Calculated properties

1. Cs3K3HgF8 in #166: r²SCAN abs(C_Q) for K 3.30 MHz, K NQR frequency ν_NQR (highest line) 1.69 MHz
2. RbGaBP2O8(OH) in #14: r²SCAN abs(C_Q) for Ga 10.8 MHz, Ga NQR frequency ν_NQR (highest line) 5.52 MHz, electric field gradient (EFG) V_zz at hydrogen nuclei 4.33 ×10²¹ V/m², quadrupole asymmetry parameter for hydrogen 0.07, abs(C_Q) for H 0.299 MHz, H NQR frequency ν_NQR (highest line) 0.229 MHz
3. Y3Ag3HfSe8 in #166: r2SCAN+rVV10 abs(C_Q) for Hf 26.4 MHz, Hf NQR frequency ν_NQR (highest line) 5.66 MHz
4. Ti4CoGe in #124: r²SCAN abs(C_Q) for Co 26.6 MHz, Co NQR frequency ν_NQR (highest line) 5.70 MHz, electric field gradient (EFG) V_zz at germanium nuclei 11.9 ×10²¹ V/m², quadrupole asymmetry parameter for germanium 0.00, abs(C_Q) for Ge 56.6 MHz, Ge NQR frequency ν_NQR (highest line) 9.43 MHz
5. Cu2HgGeSe2S2 in #42: r²SCAN abs(C_Q) for S 18.8 MHz, S NQR frequency ν_NQR (highest line) 9.48 MHz
6. CaMgCu in Cmcm: r²SCAN abs(C_Q) for Mg 7.19 MHz, Mg NQR frequency ν_NQR (highest line) 2.15 MHz, electric field gradient (EFG) V_zz at copper nuclei 1.78 ×10²¹ V/m², quadrupole asymmetry parameter for copper 0.47, abs(C_Q) for Cu 9.47 MHz, Cu NQR frequency ν_NQR (highest line) 4.91 MHz
7. Ca(OH)F in Pmn21: r²SCAN abs(C_Q) for O 7.53 MHz, O NQR frequency ν_NQR (highest line) 2.26 MHz, electric field gradient (EFG) V_zz at hydrogen nuclei 4.06 ×10²¹ V/m², quadrupole asymmetry parameter for hydrogen 0.03, abs(C_Q) for H 0.280 MHz, H NQR frequency ν_NQR (highest line) 0.212 MHz
8. Cs3La3CeS8 in #166: r2SCAN+rVV10 abs(C_Q) for La 41.9 MHz, La NQR frequency ν_NQR (highest line) 8.96 MHz, electric field gradient (EFG) V_zz at cerium nuclei 8.36 ×10²¹ V/m², quadrupole asymmetry parameter for cerium 0.00
9. Ba2SrCaCu in P4/mmm: r²SCAN abs(C_Q) for Sr 1.42 MHz, Sr NQR frequency ν_NQR (highest line) 0.237 MHz, electric field gradient (EFG) V_zz at calcium nuclei -3.31 ×10²¹ V/m², quadrupole asymmetry parameter for calcium 0.00, abs(C_Q) for Ca 3.26 MHz, Ca NQR frequency ν_NQR (highest line) 0.699 MHz
10. Sr2Pt4GaSb3 in #115: r²SCAN abs(C_Q) for Ga 14.4 MHz, Ga NQR frequency ν_NQR (highest line) 7.20 MHz
11. SrLaAuO3 in #63: r²SCAN abs(C_Q) for La 113 MHz, La NQR frequency ν_NQR (highest line) 23.0 MHz
12. Gd3Mg3HgGa2 in #189: r²SCAN abs(C_Q) for Mg 0.210 MHz, Mg NQR frequency ν_NQR (highest line) 0.063 MHz, electric field gradient (EFG) V_zz at gallium nuclei -3.91 ×10²¹ V/m², quadrupole asymmetry parameter for gallium 0.08, abs(C_Q) for Ga 16.2 MHz, Ga NQR frequency ν_NQR (highest line) 8.08 MHz
13. Al(SH)Se in #8: r2SCAN+rVV10 abs(C_Q) for H 0.141 MHz, H NQR frequency ν_NQR (highest line) 0.109 MHz, electric field gradient (EFG) V_zz at selenium nuclei -12.6 ×10²¹ V/m², quadrupole asymmetry parameter for selenium 0.15, electric field gradient (EFG) V_zz at sulfur nuclei -14.9 ×10²¹ V/m², quadrupole asymmetry parameter for sulfur 0.95
14. Ba3InS4Cl in #140: r2SCAN+rVV10 abs(C_Q) for S 12.4 MHz, S NQR frequency ν_NQR (highest line) 6.20 MHz, electric field gradient (EFG) V_zz at chlorine nuclei -0.116 ×10²¹ V/m², quadrupole asymmetry parameter for chlorine 0.00, abs(C_Q) for Cl 0.229 MHz, Cl NQR frequency ν_NQR (highest line) 0.115 MHz
15. Na2LiGdI6 in C2: r2SCAN+rVV10 abs(C_Q) for Gd 41.4 MHz, Gd NQR frequency ν_NQR (highest line) 20.8 MHz
16. Nb2Mo8Ga in #12: r²SCAN abs(C_Q) for Ga 8.30 MHz, Ga NQR frequency ν_NQR (highest line) 4.17 MHz